Calculated properties

Pd12Ti3Zr (P4/mmm), V_Pd× (site 4 of 5), 32-atom supercell, elemental reference states by DFT-PBEsol → defect formation energy 2.32 eV